At the DFT (PBEsol) level, BaYSe2F in P4/mmm shows a hole effective mass (harmonic mean over directions) of 0.403 m0, a G_Hill of 33.47 GPa, a VRH Young's modulus of 84.77 GPa, an elastic constant C11 of 128.8 GPa and an elastic constant C12 of 29.60 GPa.
According to HSE06 hybrid DFT, Pb4CdSnS6 in P2/m, No. 10 (remark: doubtful) has a hole effective mass (harmonic mean over directions) of 0.097 m0.
According to MS0, AgCdAlTe3 in Cm, No. 8 (+1.6% equibiaxial strain in (001), other strain components zero) (remark: doubtful) has a hole effective mass (harmonic mean over directions) of 0.659 m0.
According to r2SCAN+SOC, BiCN2F in Cmcm has a hole effective mass (harmonic mean over directions) of 0.605 m0.
At the DFT (PBEsol) level, B3 beryllium sulfide (+2% equibiaxial strain in (001), other strain components zero) shows a hole effective mass (harmonic mean over directions) of 0.497 m0, a strain energy of 7.101 meV per atom and a mean in-plane stress σ∥ (positive = tensile) of 4.184 GPa.
At the DFT (PBEsol) level, Sr3V2O8 in C2 (remark: doubtful) shows a hole effective mass (harmonic mean over directions) of 2.038 m0.
At the vdW-DF level, CrInO4 in P-3m1, No. 164 (remark: doubtful) shows a hole effective mass (harmonic mean over directions) of 4.088 m0.
At the mBEEF level, La2CCl2 in P-3m1, No. 164 shows a hole effective mass (harmonic mean over directions) of 2.458 m0.
According to r2SCAN meta-GGA, α-strontium metasilicate in C2/c, No. 15 (-1.2% axial strain in the [010] direction) (remark: doubtful) has a hole effective mass (harmonic mean over directions) of 4.036 m0.
At the DFT-LDA level, Cu2CdSiS2Se2 in C2, No. 5 shows a hole effective mass (harmonic mean over directions) of 0.301 m0.
At the DFT-LDA level, Ga2Si2O7 in C2/m, No. 12 (-2.4% axial strain in the [001] direction) shows a hole effective mass (harmonic mean over directions) of 1.502 m0.
At the DFT (PBEsol) level, germanium disulfide in I-42d, No. 122 ((100)-plane biaxial strain: -1%) shows a hole effective mass (harmonic mean over directions) of 0.561 m0, a strain energy of 1.233 meV per atom and a mean in-plane stress σ∥ (positive = tensile) of -0.621 GPa.
At the r2SCAN meta-GGA level, Pb4SnS2Se3 in R-3m, No. 166 (remark: doubtful) shows a hole effective mass (harmonic mean over directions) of 0.127 m0.
According to AM05, CsKLaBiTe4 in P2/m, No. 10 has a hole effective mass (harmonic mean over directions) of 0.545 m0.
At the HSE06 hybrid DFT level, MgBeMn2Te4 in Cm, No. 8 (uniaxial ε_[010] = +4.5%, ε⊥ = 0) shows a hole effective mass (harmonic mean over directions) of 0.535 m0 and a largest local magnetic moment (spin contribution) of 4.531 μB.
At the DFT-LDA level, SrCuSeF in P4/nmm, No. 129 ((001)-plane biaxial strain: +1.5%) (remark: doubtful) shows a hole effective mass (harmonic mean over directions) of 0.591 m0.